First-principles data

DD-PBE0 on HSE06 geometries run on zinc-blende GaAs, zirconium on the gallium site (ZrGa), charge 0, spin 1/2, about D2 symmetry, nucleus: As with 3 Ga at 2.44 to 2.45 Å and 1 Zr at 2.61 Å, 2.61 Å from the atom with the most spin, mean of 4 alike (remark: the isotropic part lacks core polarization) finished: isotropic ⁷⁵As hyperfine coupling a = -37.0 MHz, axial ⁷⁵As hyperfine coupling b (A∥ = a + 2b) = -2.32 MHz